DFT results

atomic H on CO-precovered Ru(0001) (7.9 CO/nm²), 1.02 nm² cell by RPBE//rev-vdW-DF2 (remark: the same calculation in rev-vdW-DF2 missed its lab check on clean surfaces) => formation energy relative to H₂(g) -0.09 eV, ΔE_ads relative to the clean surface (positive = weaker adsorption) 0.38 eV
amorphous HfO₂ with 6.7 OH/nm², reaction O-H* + HfCp2Me2 → O-Hf(C5H5)2Me* + CH4 (HfCp2Me2 = bis(cyclopentadienyl)dimethylhafnium) at a full inhibitor layer of acetylacetone (enol) (bound by Hacac + OH* → C5H7O2* + H2O; 3.3 per nm²), 1.19 nm² cell, gas at 10 Pa by transition-state theory on HSE06-D3(BJ)//r2SCAN+rVV10 (remark: not checked against measurements; a spectator ligand has slipped on or left its metal; a surface atom is drawn up, over an unknown barrier; an unconfirmed saddle; one patch of a glass that a learned potential made; with estimated vibrations) => log10(net TOF / s⁻¹) at 150 °C, without competing reactions -24.0, log10(net TOF / s⁻¹) at 250 °C, without competing reactions -19.9, log10(net TOF / s⁻¹) at 350 °C, without competing reactions -17.2
gas-phase dissociative electron attachment e⁻ + AlH(OiPr) → AlH + OiPr⁻ by r2SCAN-D4//ωB97X-D3(BJ) (remark: not checked against measurements) => minimum energy thermochemically required for the reaction at 0 K 1.97 eV
underdense amorphous InGaZnO₄ of density 5.24 g/cm³, Ga atom (with a share of the trapped electrons; neighbours O at 1.84, 2.00 and 2.08 Å; nearest metal Zn at 2.75 Å; 1.44 Å from the defect) at an O vacancy (charge 0; the missing O was bonded to 1 Ga and 2 Zn; nearest metals Ga at 1.4 Å, Zn at 1.6 Å, Zn at 2.4 Å, Zn at 3.2 Å and In at 3.5 Å) by LAK on r2SCAN geometries (remark: such values missed their lab check; a learned potential made the glass) => gallium-71 quadrupolar coupling C_Q -30.4 MHz, quadrupolar asymmetry parameter ηQ 0.67
RuO₄ adsorbed on the Mo(110)(2×1)-O surface with O in threefold hollows at 1/2 ML, coverage 0.89 per nm², intact by r2SCAN+rVV10 (remark: partly dissociated, with a bond stretched by over 18%; at best metastable, as a reacted form is lower in r2SCAN+rVV10; a bond of the surface opens) => Bader charge on the adsorbate (net, positive for electron loss) -2.32 e, adsorption-induced work function change 0.13 eV
gaseous Mo(C9H14Si)(CO)3 (C9H14Si has SMILES C[Si](C)(C)c1ccccc1), from the crystal with space group P-1, 2 formula units per primitive cell by rev-vdW-DF2 => permanent dipole moment 6.33 D, mean Mo–C bond distance 2.232 angstrom
amorphous SiO₂ with 4.1 OH/nm², bis(cyclopentadienyl)dimethylhafnium adsorbed, 1.45 nm² cell, gas at 10 Pa by transition-state theory on optB88-vdW//r2SCAN+rVV10 (remark: not checked against measurements; one patch of a glass that a learned potential made; the slab has a lower form) => log10(equilibrium coverage) of the molecularly adsorbed species at 250 °C, as a fraction of sites and with reactions neglected -1.4
diamond cubic Si, Au interstitial defect (Auᵢ), charge 0, spin 1/2, about Td symmetry, nucleus: Au with 10 Si at 2.49 to 2.79 Å, part of the defect and with the most spin by r2SCAN on HSE06 geometries (remark: transition-metal guests' couplings missed their lab check; this charge is never the stable one; probably depends on the cell's size) => ¹⁹⁷Au isotropic hyperfine coupling constant 812 MHz, axial hyperfine constant b of the ¹⁹⁷Au nucleus (where A∥ = a + 2b) 0.00 MHz
sinoite (Si₂N₂O), N-on-O antisite (NO), charge -1 by DFT-r2SCAN (remark: such values missed their lab check; the frozen core may make Si's shifts 10 to 20% too large) => initial-state Si 2p core-level binding-energy shift relative to the perfect crystal, averaged over 2 atoms 1.6 Å from the defect center -1.78 eV, initial-state Si 2p core-level binding-energy shift relative to the perfect crystal, averaged over 2 atoms 3.3 Å from the defect center -0.69 eV, initial-state Si 2p core-level shift ΔEB with respect to the perfect crystal for the atom at 3.6 Å from the defect centre -0.66 eV
gas-phase dissociation MgH(tBu)⁺ → MgH + tBu⁺ by ωB97M-V//ωB97X-D3(BJ) (remark: not checked against measurements) => dissociation energy D_0 1.46 eV
β-Si₃N₄, O–C complex (Oᵢ–C_N), charge 0, spin 1/2, on the N site with 3 Si at a mean 1.74 Å, about Cs symmetry, nucleus: Si with 3 N at 1.71 to 1.74 Å and 1 C at 1.85 Å, 2.4 Å from the atom with the most spin by DFT-HSE06 (remark: the isotropic part lacks core polarization) => ²⁹Si isotropic hyperfine coupling constant 5.70 MHz, anisotropic ²⁹Si hyperfine constant b (A∥ = a + 2b) 0.73 MHz
CH₃CH₂CH on the (0001) surface of cobalt by RPBE//rev-vdW-DF2 (remark: the same calculation in rev-vdW-DF2 missed its lab check) => formation energy relative to CH₄(g) and H₂(g) 3.01 eV
4H-SiC [P63mc], As on Si's site next to interstitial N, 4H polytype, charge 0, on the Si site with 4 C at 1.89 to 1.90 Å by DFT-r2SCAN (remark: such values missed their lab check) => initial-state C 1s core-level shift ΔEB with respect to the perfect crystal for the atom at 1.1 Å from the defect centre 0.83 eV, initial-state C 1s core-level shift ΔEB with respect to the perfect crystal for the atom at 2.1 Å from the defect centre 0.78 eV, initial-state ΔEB(Si 2p), defective minus perfect crystal, for a single atom 2.3 Å from the defect centre (lower signed value of 2 site types there) -0.03 eV, initial-state Si 2p core-level binding energy shift relative to the pristine crystal for an atom 2.3 Å from the defect center (higher value of 2 inequivalent site types at that distance) 0.15 eV, initial-state Si 2p core-level shift ΔEB with respect to the perfect crystal for the atom at 2.5 Å from the defect centre -0.57 eV, initial-state C 1s core-level shift ΔEB with respect to the perfect crystal for the atom at 2.6 Å from the defect centre 0.90 eV
an O vacancy with added 2 H near the interface of monoclinic HfO2(001) on amorphous SiO2, 1.5 Å into the monoclinic HfO2 from interface 1 by DFT-HSE06 (remark: one site in one model) => net spin polarization N↑ − N↓ in charge state -2 0.00 μ_B
scission of surface-bound SiH₂CH₃ into surface-bound CH₃ and SiH₂ on Cu(111) by harmonic transition-state theory on r2SCAN+rVV10//rev-vdW-DF2 (remark: the same calculation in rev-vdW-DF2 missed its lab check on barriers) => decadic logarithm of the forward rate coefficient in s⁻¹ at 200 °C -1.4, decadic logarithm of the forward rate coefficient in s⁻¹ at 300 °C 1.0, decadic logarithm of the forward rate coefficient in s⁻¹ at 400 °C 2.7, log10(k_rev/s⁻¹) at 300 °C, per site at unit coverages 8.0
wurtzite AlN, vacancy–Y complex (VAl–YAl), net spin 2 μB at charge -1 and 1 μB at charge -2, in a metastable form at charge -1 by DD-r2SCAN (remark: such values missed their lab check) => structural relaxation energy of the q = -1 state from the atomic positions of the q = -2 state 0.78 eV, HR factor, q = -1, starting at the q = -2 geometry 14, effective mode energy in charge state -1, one-dimensional -1/-2 configuration coordinate 46 meV, structural relaxation energy of the q = -2 state from the atomic positions of the q = -1 state 0.87 eV, HR factor, q = -2, starting at the q = -1 geometry 15, effective mode energy in charge state -2, one-dimensional -1/-2 configuration coordinate 49 meV
a free-standing (110) film of 8 cation layers cut from monoclinic (P21/c) ZrO2, with 1 HCl taken up on each face per 39 Å² cell by r2SCAN+rVV10 (remark: not checked against measurements; sensitive to the arrangement of H) => absolute vacuum-level difference between the two surfaces 0.00 eV, ionization potential change ΔI compared with the bare slab (bulk valence band top to vacuum level, both faces averaged) 2.06 eV
Pt [Fm-3m], solute Ag on the (111) surface, unreconstructed, with the B step (close-packed, with a triangular microfacet), on the vicinal (332) surface with terraces 12.8 Å wide, one Ag per 8.3 Å of step, with Ag attached to the step as an adatom by DFT-PBEsol => height relative to the unrelaxed step edge 0.02 angstrom, lateral offset from the unrelaxed step edge toward the lower terrace 2.26 angstrom, d_min(Ag-Pt) 2.67 angstrom
gas-phase reaction Al(EtCp)I2 → AlI2 + EtCp by a collision-limit estimate on PBE0-D3(BJ) with Lindemann falloff (remark: not checked against measurements) => log10(k_max / s⁻¹) at 300 °C in 100 Pa N₂, with k_max an upper bound on the rate constant -8.4
non-crystalline In-Ga oxide of metal composition In:Ga = 3:1, O atom (bonded to 2 In and 2 Ga; to 1 In and 2 Ga without the defect; 3.97 Å from the defect) at an O vacancy holding one H (charge -1; as H on metal; the missing O was bonded to 2 In and 1 Ga; nearest metals In at 2.0 Å, In at 2.0 Å, In at 3.4 Å, In at 3.4 Å and In at 3.5 Å) by LAK on r2SCAN geometries (remark: such values missed their lab check; a learned potential made the glass; metals trap two of the electrons, and in HSE06 such forms are almost never as stable as charge +1) => ¹⁷O NMR quadrupolar coupling parameter C_Q 2.28 MHz